We ran DFT (r2SCAN) on an O atom (bonded to 1 In, 2 Ga and 1 Zn; to 1 In and 2 Ga without the defect; 2.88 Å from the defect) at an O vacancy holding one H (charge +1; as H on metal; the missing O was bonded to 1 In and 2 Ga; nearest metals In at 2.0 Å, Ga at 2.7 Å, Ga at 2.9 Å, Zn at 3.2 Å and Zn at 3.3 Å) in InGaZnO$_4$ (amorphous, low density, 4.75 g/cm³) (remark: such values missed their lab check; a learned potential made the glass; includes a lasting rearrangement of the glass) and found that its nuclear quadrupole coupling constant C_Q of ¹⁷O is -3.73 MHz and its quadrupolar asymmetry is 0.39.